a learned potential (on structures that it relaxed and DFT didn't) gives LaCuO3 in R-3c (ion: O, by: vacancy, directions: 3) an O vacancy migration barrier for 3D diffusion (machine-learning potential) of 0.70 eV. a learned potential (on structures that it relaxed and DFT didn't) predicts that pyrochlore La<sub>2</sub>Ti<sub>2</sub>O<sub>7</sub> in Fd-3m, #227 (ion: O, by: vacancy, directions: 3) has an O vacancy migration barrier for 3D diffusion (machine-learning potential) of 0.44 eV.